Within DFT (PBEsol), tetragonal Ni5In2Sn [I4/mmm] is found to have a mean atomic volume of 13.8 Å3/atom.
Within r2SCAN meta-GGA, tetragonal Fe2NiB [I-4] is found to have a magnetic moment of 1.38 μ_B/atom.
Within rVV10, monoclinic C2H4N2S2 [P21/c] is found to have a frequency of the lowest Γ-point optical mode (negative values denote imaginary frequencies) of 50.62 cm⁻¹.
tetragonal Zr2V4TaMoGe4 [I4mm] was studied in HSE06 hybrid DFT, where its ΔEf equals -0.61 eV per atom.